B3LYP-D4/C-PCM predicts that the intermediate in the aqueous cleavage of the Si-N bond of Si(OH)3-N(SiH3)2 (a cluster model of silicon nitride) by H3PO4 (3 further explicit waters, etchant at 1 mol/L, associative path; at this point: adduct) has a length of the Si–N bond to the leaving group of 2.092 Å.

B3LYP-D4/C-PCM gives the second transition state in the aqueous cleavage of the Si-N bond of Si(NH2)2(OH)-NHSiH3 (a cluster model of silicon nitride) by HF with H3PO4 (3 further explicit waters, etchant at 1 mol/L, its parts already together, associative path; at this point: Si-O forms) a length of the Si–N bond to the leaving group of 1.713 Å, an absolute value of the imaginary frequency of 65 cm-1, an internuclear distance of the nascent Si–O bond of 3.113 Å and an angle between the forming bond and the leaving-group bond of 166 °.

B3LYP-D4/C-PCM gives the second intermediate in the aqueous cleavage of the Si-N bond of Si(NH2)3-N(SiH3)2 (a cluster model of silicon nitride) by HF with H3O⁺ (3 further explicit waters, etchant at 1 mol/L, its parts already together, associative path; at this point: adduct) a length of the Si–N bond to the leaving group of 1.748 Å, a new Si–O bond length of 1.643 Å and an angle subtended at the central atom by the added group and the leaving group of 117 °.

B3LYP-D4/C-PCM predicts that the first intermediate in the aqueous cleavage of the Si-N bond of SiF3-NH2 (a cluster model of silicon nitride) by water (3 further explicit waters, in pure water, associative path; at this point: adduct) has a length of the Si–N bond to the leaving group of 1.713 Å, a new Si–O bond length of 1.871 Å and an angle subtended at the central atom by the added group and the leaving group of 91 °.

B3LYP-D4/C-PCM predicts that the first transition state in the aqueous cleavage of the Si-N bond of Si(NH2)2F-NHSiH3 (a cluster model of silicon nitride) by OH⁻ (no further explicit waters, etchant at 1 mol/L, associative path; at this point: Si-O forms) has a length of the Si–N bond to the leaving group of 1.723 Å, an absolute value of the imaginary frequency of 164 cm-1, an internuclear distance of the nascent Si–O bond of 2.744 Å and an angle between the forming bond and the leaving-group bond of 83 °.

B3LYP-D4/C-PCM gives the third intermediate in the aqueous cleavage of the Si-N bond of Si(NH2)(OH)2-NHSiH3 (a cluster model of silicon nitride) by acid hydrolysis with H3O⁺ (3 further explicit waters, etchant at 1 mol/L, associative path; at this point: adduct) a length of the Si–N bond to the leaving group of 1.997 Å.

B3LYP-D4/C-PCM gives transition state 1 of the Si(CH3)2(NH2)-NHSiH3 + HF2⁻ reaction in water (Si–N scission, cluster model of SiCN) (3 further explicit waters, etchant at 1 mol/L, associative path; at this point: Si-F forms) a length of the Si–N bond to the leaving group of 1.726 Å, an absolute value of the imaginary frequency of 140 cm-1, an internuclear distance of the nascent Si–F bond of 2.234 Å and an angle between the forming bond and the leaving-group bond of 80 °.

B3LYP-D4/C-PCM gives the intermediate in the aqueous cleavage of the Si-N bond of Si(NH2)-NH at a corner of the cage Si4(NH)6, whose other corners bear H (a cluster model of silicon nitride) by acid hydrolysis with H3O⁺ (3 further explicit waters, etchant at 1 mol/L, associative path; at this point: adduct) a length of the Si–N bond to the leaving group of 2.036 Å, a new Si–O bond length of 1.948 Å and an angle subtended at the central atom by the added group and the leaving group of 177 °.

B3LYP-D4/C-PCM predicts that the fourth transition state in the aqueous cleavage of the Si-N bond of Si(NH2)2(OH)-NHSiH3 (a cluster model of silicon nitride) by water (helped by F⁻) (3 further explicit waters, etchant at 1 mol/L, associative path; at this point: H transfer) has a length of the Si–N bond to the leaving group of 2.058 Å and an absolute value of the imaginary frequency of 837 cm-1.

ωB97X-D3(BJ) predicts that the gas-phase ligand exchange Si(CH3)3(N(CH3)2) + Zn(C2H5)2 → Si(CH2CH3)(CH3)3 + Zn(N(CH3)2)(C2H5) has a reacting Si-N bond length in reactant 1 of 1.74 Å, a Mayer bond order (MBO) of the reactive Si–N bond in the first reactant of 1.07, a first reactant's Hirshfeld charge on silicon of 0.41 e, a second reactant's reacting Zn–C bond length of 1.96 Å, a Mayer bond order in reactant 2 of the Zn–C bond involved in the reaction of 0.97 and a Hirshfeld atomic charge q(Zn) in the second reactant of 0.48 e.

B3LYP-D4/C-PCM gives the fourth transition state in the aqueous cleavage of the Si-N bond of Si(NH2)(OH)2-NHSiH3 (a cluster model of silicon nitride) by F⁻ (3 further explicit waters, etchant at 1 mol/L, associative path; at this point: Si-N breaks) a length of the Si–N bond to the leaving group of 2.342 Å and an absolute value of the imaginary frequency of 144 cm-1.

B3LYP-D4/C-PCM predicts that the second intermediate in the aqueous cleavage of the Si-N bond of Si(OH)3-N(CH3)2 (a cluster model of SiCN) by water (helped by H3PO4) (3 further explicit waters, etchant at 1 mol/L, associative path; at this point: adduct) has a length of the Si–N bond to the leaving group of 2.040 Å.

B3LYP-D4/C-PCM gives the second transition state in the aqueous cleavage of the Si-N bond of Si(NHSiH3)3-NH2 (a cluster model of silicon nitride) by F⁻ with NH4⁺ (3 further explicit waters, etchant at 1 mol/L, its parts already together, associative path; at this point: Si-N breaks) a length of the Si–N bond to the leaving group of 2.759 Å and an absolute value of the imaginary frequency of 77 cm-1.

B3LYP-D4/C-PCM predicts that the fourth transition state in the aqueous cleavage of the Si-N bond of Si(NH2)(OH)2-NH2 (a cluster model of silicon nitride) by OH⁻ (3 further explicit waters, etchant at 1 mol/L, associative path; at this point: H transfer) has a length of the Si–N bond to the leaving group of 1.893 Å and an absolute value of the imaginary frequency of 1039 cm-1.

B3LYP-D4/C-PCM gives the first transition state in the aqueous cleavage of the Si-N bond of Si(OPO(OH)2)(OH)2-NHSiH3 (a cluster model of nitride in phosphoric acid) by water (helped by H3PO4) (3 further explicit waters, etchant at 1 mol/L, associative path; at this point: Si-O forms) a length of the Si–N bond to the leaving group of 1.863 Å, an absolute value of the imaginary frequency of 133 cm-1, an internuclear distance of the nascent Si–O bond of 2.363 Å and an angle between the forming bond and the leaving-group bond of 176 °.

B3LYP-D4/C-PCM gives the third transition state in the aqueous cleavage of the Si-N bond of Si(NH2)2-NH in the ring Si(NH2)2NH(SiH2NH)2 (a cluster model of silicon nitride) by HF (3 further explicit waters, etchant at 1 mol/L, associative path; at this point: H transfer) a length of the Si–N bond to the leaving group of 1.739 Å and an absolute value of the imaginary frequency of 789 cm-1.

B3LYP-D4/C-PCM predicts that the sixth intermediate in the aqueous cleavage of the Si-N bond of Si(NH2)3-NHSiH3 (a cluster model of silicon nitride) by water (helped by H2SO4) (3 further explicit waters, etchant at 1 mol/L, its parts already together, associative path; at this point: adduct) has a length of the Si–N bond to the leaving group of 1.948 Å.

B3LYP-D4/C-PCM predicts that the second transition state in the aqueous cleavage of the Si-N bond of Si(NH2)2F-NHSiH3 (a cluster model of silicon nitride) by acetic acid (3 further explicit waters, etchant at 1 mol/L, associative path; at this point: H transfer) has a length of the Si–N bond to the leaving group of 1.730 Å and an absolute value of the imaginary frequency of 731 cm-1.

ωB97X-D3(BJ) gives the product complex of the gas-phase reaction Si(CH3)3(N(CH3)2) + Si(OH)3(Si(OH)3) → Si(CH3)3(Si(OH)3) + Si(OH)3(N(CH3)2) (singlet; second reactant: a molecular model of an oxygen vacancy, which is an Si-Si bond; surface modeled: silica) a Si-N internuclear distance for the bond formed in going from reactants to products of 1.72 Å and a Mayer bond order of the Si–N bond formed in the reaction of 1.05.

ωB97X-D3(BJ) gives the transition state of the gas-phase reaction Si(CH3)2(N(CH3)2)2 + SiF(OSiH3)3 → SiF(CH3)2(N(CH3)2) + Si(OSiH3)3(N(CH3)2) (singlet path; second reactant: a molecular model of a fluoride; surface modeled: silica) a distance between the Si and N atoms of the bond being made of 1.78 Å and a Mayer bond order between the bond-forming Si and N atoms of 0.94.

B3LYP-D4/C-PCM predicts that the fifth intermediate in the aqueous cleavage of the Si-N bond of Si(NH2)2F-NH2 (a cluster model of silicon nitride) by H3PO4 (3 further explicit waters, etchant at 1 mol/L, associative path; at this point: adduct) has a length of the Si–N bond to the leaving group of 1.946 Å.

B3LYP-D4/C-PCM gives the first intermediate in the aqueous cleavage of the Si-N bond of SiH(NH2)2-NHSiH3 (a cluster model of hydrogen-rich nitride or polysilazane) by OH⁻ (3 further explicit waters, etchant at 1 mol/L, associative path; at this point: adduct) a length of the Si–N bond to the leaving group of 1.779 Å, a new Si–O bond length of 1.811 Å and an angle subtended at the central atom by the added group and the leaving group of 92 °.

ωB97X-D3(BJ) predicts that the gas-phase reaction MoOCl4 + Si(NH2)(OSiH3)3 → Mo(OSi(OSiH3)3)(NH2)Cl4 (second reactant: a molecular model of an amino group on oxide; surface modeled: silicon oxynitride) has a Si···N separation in the product after cleavage of this bond of 3.45 Å, a residual Si···N Mayer bond order in the product after cleavage of that bond of 0.00, a Mo-N distance in the product (new bond) of 1.91 Å, a MBO(Mo–N) for the new bond in the product of 1.41, a Si-O distance in the product (new bond) of 1.68 Å and a MBO(Si–O) for the new bond in the product of 0.91.

B3LYP-D4/C-PCM predicts that the third intermediate in the aqueous cleavage of the Si-N bond of Si(NH2)2(OH)-NHSiH3 (a cluster model of silicon nitride) by acid hydrolysis with H3O⁺ (3 further explicit waters, etchant at 1 mol/L, associative path; at this point: adduct) has a length of the Si–N bond to the leaving group of 1.773 Å.

B3LYP-D4/C-PCM gives the second saddle point along the path for aqueous-phase Si–N cleavage by HF2⁻ in a Si(NH2)3–N(SiH3)2 cluster representing silicon nitride (3 further explicit waters, etchant at 1 mol/L, associative path; at this point: Si-N breaks and H transfer) a length of the Si–N bond to the leaving group of 3.110 Å and an absolute value of the imaginary frequency of 76 cm-1.

B3LYP-D4/C-PCM predicts that the second transition state in the aqueous cleavage of the Si-N bond of Si(OH)3-NH2 (a cluster model of silicon nitride) by F⁻ (1 further explicit water, etchant at 1 mol/L, associative path; at this point: H transfer) has a length of the Si–N bond to the leaving group of 1.885 Å and an absolute value of the imaginary frequency of 1048 cm-1.

B3LYP-D4/C-PCM predicts that the first transition state (TS1) of aqueous Si–N bond cleavage by H2O, assisted by NH3, in the Si(NH2)3-NH2 cluster model of silicon nitride (3 further explicit waters, etchant at 1 mol/L, associative path; at this point: Si-O forms and H transfer) has a length of the Si–N bond to the leaving group of 1.828 Å, an absolute value of the imaginary frequency of 834 cm-1, an internuclear distance of the nascent Si–O bond of 1.985 Å and an angle between the forming bond and the leaving-group bond of 176 °.

B3LYP-D4/C-PCM predicts that the first transition state (TS1) of aqueous Si–N bond cleavage by H2O, assisted by NH3, in the Si(NHSiH3)3-NH2 cluster model of silicon nitride (3 further explicit waters, etchant at 1 mol/L, associative path; at this point: Si-O forms and H transfer) has a length of the Si–N bond to the leaving group of 1.759 Å, an absolute value of the imaginary frequency of 788 cm-1, an internuclear distance of the nascent Si–O bond of 2.080 Å and an angle between the forming bond and the leaving-group bond of 85 °.

B3LYP-D4/C-PCM gives the first transition state in the aqueous cleavage of the Si-N bond of Si(OH)3-NH2 (a cluster model of silicon nitride) by water (helped by ethylenediamine) (3 further explicit waters, etchant at 1 mol/L, associative path; at this point: Si-O forms and H transfer) a length of the Si–N bond to the leaving group of 1.917 Å, an absolute value of the imaginary frequency of 168 cm-1, an internuclear distance of the nascent Si–O bond of 2.265 Å and an angle between the forming bond and the leaving-group bond of 172 °.

B3LYP-D4/C-PCM predicts that the fourth transition state in the aqueous cleavage of the Si-N bond of Si(NH2)3-NHSiH3 (a cluster model of silicon nitride) by HF2⁻ (3 further explicit waters, etchant at 1 mol/L, associative path; at this point: Si-N breaks) has a length of the Si–N bond to the leaving group of 2.796 Å and an absolute value of the imaginary frequency of 78 cm-1.

B3LYP-D4/C-PCM predicts that the fourth transition state in the aqueous cleavage of the Si-N bond of Si(NHSiH3)F2-NHSiH3 (a cluster model of silicon nitride) by HF2⁻ (3 further explicit waters, etchant at 1 mol/L, associative path; at this point: Si-N breaks) has a length of the Si–N bond to the leaving group of 2.912 Å and an absolute value of the imaginary frequency of 78 cm-1.

B3LYP-D4/C-PCM gives the first transition state in the aqueous cleavage of the Si-N bond of Si(NH2)3-NHSiH3 (a cluster model of silicon nitride) by water (helped by ethylenediamine) (3 further explicit waters, etchant at 1 mol/L, associative path; at this point: Si-O forms) a length of the Si–N bond to the leaving group of 1.738 Å, an absolute value of the imaginary frequency of 91 cm-1, an internuclear distance of the nascent Si–O bond of 2.307 Å and an angle between the forming bond and the leaving-group bond of 81 °.